Computed values

When In₂NPSc₄Y₂ in I4/mmm, tetragonal is calculated with LDA (remark: doubtful: the cell and its end members may not have kept one structure), the mixing energy relative to YSc₂InN and YSc₂InP in the P4/mmm structure is -7.521 meV atom⁻¹.